DFT results

DFT-r2SCAN run on Ca2LaYMg2Ta2O12 [P1] finished: magnetic moment = 0.00 μB/atom
r2SCAN+U run on Mn4O5(OH)3 [Cm] finished: magnetic moment = 1.00 μB/atom
r2SCAN+U run on HfTi3O5 [Imm2] (remark: the magnetic order is undecided) finished: magnetic moment = 0.07 μB/atom
DFT-r2SCAN run on BaNi2Fe2N4 [P-1] finished: magnetic moment = 0.30 μB/atom
DFT-r2SCAN run on La3Ag3Al2 [Cmcm] (remark: the magnetic order is undecided) finished: magnetic moment = 0.08 μB/atom
DFT-r2SCAN run on Ga2AlB3 [P-3m1] finished: magnetic moment = 0.00 μB/atom
DFT-HSE06 run on SrHgSb2O7 [P4_122] finished: magnetic moment = 0.00 μB/atom
DFT-PBEsol run on MgNi6Ga [P4/mmm] finished: magnetic moment = 0.25 μB/atom
r2SCAN+rVV10 run on GeV2S5 [P-1] (remark: the magnetic order is undecided) finished: magnetic moment = 0.25 μB/atom
DFT-r2SCAN run on Ti3B5C [P-62m] finished: magnetic moment = 0.00 μB/atom
r2SCAN+U run on Sr16Cu8O23 [P-1] finished: magnetic moment = 0.00 μB/atom
DFT-r2SCAN run on AlGe4N5 [Cmc2_1] finished: magnetic moment = 0.00 μB/atom
r2SCAN+rVV10 run on RuNbO5 [P2/c] finished: magnetic moment = 0.00 μB/atom
DFT-r2SCAN run on Mn2Ni5Ga [I4/mmm] finished: magnetic moment = 0.00 μB/atom
DFT-r2SCAN run on YMo2N5 [Pnc2] finished: magnetic moment = 0.00 μB/atom
r2SCAN+rVV10 run on tin(II) sulfide [P2_13] finished: magnetic moment = 0.00 μB/atom